| Formula | Symmetry | System | Functional | Remark | Result |
|---|---|---|---|---|---|
| tetragonal NiCu₂Zn | P4/mmm, #123 | biaxial ε∥ = -0.8%, (001) plane | CHGNet 0.3.0 (machine-learned potential) | - | energy relative to the unstrained cell 0.591 meV/atom; mean in-plane stress, positive in tension -1.059 GPa |
| rhombohedral RuCu₄Al₁₀ | R3̄m, #166 | biaxial ε∥ = +0.8%, (0001) plane | MACE-MPA-0 (machine-learned potential) | - | energy relative to the unstrained cell 1.175 meV/atom; mean in-plane stress, positive in tension 1.427 GPa |
| spinel ZnCr₂S₄ | Fd3̄m, #227 | [001] axis strained uniaxially by -1% | PET-OMat-S (machine-learned potential) | - | energy relative to the unstrained cell 0.407 meV/atom; uniaxial stress, positive in tension -0.739 GPa |
| hexagonal WMoSe₄ | P6̄m2, #187 | biaxial ε∥ = -1.2%, (0001) plane | PBE+D3(BJ) | - | energy relative to the unstrained cell 4.295 meV/atom; mean in-plane stress, positive in tension -2.853 GPa |
| monoclinic AlNbO₄ | - | [100] axis strained uniaxially by -1.2% | revPBE | - | energy relative to the unstrained cell 1.087 meV/atom; uniaxial stress, positive in tension -2.418 GPa |
| tetragonal InAlSb₂ | P4̄m2, #115 | -2.25% biaxial strain parallel to (001), zero out-of-plane strain | TPSS | - | energy relative to the unstrained cell 11.88 meV/atom; mean in-plane stress, positive in tension -2.555 GPa |
| rhombohedral Hf₅CN₄ | R3̄m, #166 | biaxial ε∥ = -1.6%, (0001) plane | PET-MAD-S 1.6 (machine-learned potential) | - | energy relative to the unstrained cell 7.562 meV/atom; mean in-plane stress, positive in tension -6.535 GPa |
| tetragonal CdZnS₂ | P4̄m2, #115 | biaxial ε∥ = -4.5%, (001) plane | GGA-PBE | - | energy relative to the unstrained cell 21.11 meV/atom; mean in-plane stress, positive in tension -3.287 GPa |
| tetragonal InScN₂ | P4̄m2, #115 | biaxial ε∥ = -0.5%, (001) plane | GGA-PBEsol | - | energy relative to the unstrained cell 0.332 meV/atom; mean in-plane stress, positive in tension -0.656 GPa |
| Cu2InAlO4 | C2/m | -0.8% uniaxial strain along [010] | PET-MAD-S 1.6 (machine-learned potential) | - | energy relative to the unstrained cell 0.469 meV/atom; uniaxial stress, positive in tension -1.555 GPa |
| tetragonal MgCd₂ZnSe₄ | I4̄, #82 | biaxial ε∥ = -2.4%, (001) plane | PET-OMat-S (machine-learned potential) | - | energy relative to the unstrained cell 5.330 meV/atom; mean in-plane stress, positive in tension -1.319 GPa |
| B2 NiAl | Pm3̄m, #221 | +1.5% biaxial strain parallel to (001), zero out-of-plane strain | EAM (force field) | - | energy relative to the unstrained cell 5.059 meV/atom; mean in-plane stress, positive in tension 4.601 GPa |
| HfZrSe2Te2 | - | sheet, +3.6% biaxial strain in its plane | GGA-PBE | - | energy relative to the unstrained cell 18.82 meV/atom; mean in-plane stress, positive in tension 1.901 N/m |
| orthorhombic Li₂TaNbO₆ | Pmm2, #25 | under +3.6% shear between [010] and [001] | GGA-PBE | - | energy relative to the unstrained cell 2.020 meV/atom; shear stress 1.403 GPa |
| trigonal Ag₆TeSe₅ | P3m1, #156 | -4.5% biaxial strain parallel to (0001), zero out-of-plane strain | MACE-MPA-0 (machine-learned potential) | - | energy relative to the unstrained cell 29.18 meV/atom; mean in-plane stress, positive in tension -4.401 GPa |
| orthorhombic GaAlP₂ | Pmn2₁, #31 | biaxial ε∥ = -3%, (001) plane | GFN1-xTB (tight binding) | - | energy relative to the unstrained cell 13.77 meV/atom; mean in-plane stress, positive in tension -3.500 GPa |
| AlH3 | R-3c | -2.4% biaxial strain in the (0001) plane, other dimensions held | MACE-MPA-0 (machine-learned potential) | - | energy relative to the unstrained cell 2.939 meV/atom; mean in-plane stress, positive in tension -2.358 GPa |
| rhombohedral Zn₂SnGeO₆ | R3, #146 | [0001] axis strained uniaxially by +1.5% | GGA-PBEsol | - | energy relative to the unstrained cell 1.553 meV/atom; uniaxial stress, positive in tension 3.279 GPa |
| rhombohedral BiSb₃Te₆ | R3m, #160 | [11̄00] axis strained uniaxially by -0.5% | SevenNet-l3i5+D3(BJ) (machine-learned potential) | - | energy relative to the unstrained cell 0.080 meV/atom; uniaxial stress, positive in tension -0.159 GPa |
| monoclinic BaSnP₂O₈ | C2/m, #12 | [010] axis strained uniaxially by -4.5% | vdW-DF-C09 | - | energy relative to the unstrained cell 14.87 meV/atom; uniaxial stress, positive in tension -7.680 GPa |
| Hf2Si2SeS | P4mm | +0.5% uniaxial strain along [001] | MACE-MPA-0 (machine-learned potential) | - | energy relative to the unstrained cell 0.184 meV/atom; uniaxial stress, positive in tension 0.647 GPa |
| CdBrI | - | sheet, -0.8% biaxial strain in its plane | GGA-PBE | - | energy relative to the unstrained cell 0.736 meV/atom; mean in-plane stress, positive in tension -0.281 N/m |
| trigonal ScAlN₂ | P3m1, #156 | -3.6% strain along [112̄0], no Poisson relaxation | PET-OMAD-S (machine-learned potential) | - | energy relative to the unstrained cell 13.73 meV/atom; uniaxial stress, positive in tension -10.32 GPa |
| orthorhombic Na₂O | Pnma, #62 | [100] axis strained uniaxially by +2% | r²SCAN | - | energy relative to the unstrained cell 1.412 meV/atom; uniaxial stress, positive in tension 1.750 GPa |
| rhombohedral K₂LiOs₂O₆ | R3̄, #148 | [0001] axis strained uniaxially by -1.6% | SevenNet-l3i5 (machine-learned potential) | - | energy relative to the unstrained cell 1.165 meV/atom; uniaxial stress, positive in tension -1.655 GPa |
| Ga2NP | P3m1 | -1.5% biaxial strain in the (0001) plane | r²SCAN+rVV10 | doubtful: it includes the strain energy of another functional's geometry | energy relative to the unstrained cell -4.136 meV/atom |
| cubic BaTiO3 | Pm-3m | +3% uniaxial strain along [001] | PET-MAD-S 1.6 (machine-learned potential) | - | energy relative to the unstrained cell 8.067 meV/atom; uniaxial stress, positive in tension 6.493 GPa |
| hexagonal Ta₂NbN₃ | P6̄, #174 | +1% biaxial strain parallel to (0001), zero out-of-plane strain | SevenNet-l3i5 (machine-learned potential) | - | energy relative to the unstrained cell 4.548 meV/atom; mean in-plane stress, positive in tension 6.176 GPa |
| rutile TiO₂ | P4₂/mnm, #136 | biaxial ε∥ = +1.5%, (100) plane | GFN1-xTB (tight binding) | - | energy relative to the unstrained cell 3.364 meV/atom; mean in-plane stress, positive in tension 3.885 GPa |
| rhombohedral ScZnInO₄ | R3m, #160 | biaxial ε∥ = +1%, (0001) plane | PET-OMat-S (machine-learned potential) | - | energy relative to the unstrained cell 2.441 meV/atom; mean in-plane stress, positive in tension 2.883 GPa |
| monoclinic Sc₄InN₅ | C2/m, #12 | +1.6% strain along [001], no Poisson relaxation | PET-OMat-S+D3(BJ) (machine-learned potential) | - | energy relative to the unstrained cell 3.532 meV/atom; uniaxial stress, positive in tension 6.094 GPa |
| Mg6SeTe5 | P3m1 | +5.4% shear strain between [1-100] and [0001] | MACE-MPA-0 (machine-learned potential) | - | energy relative to the unstrained cell 3.262 meV/atom; shear stress 0.594 GPa |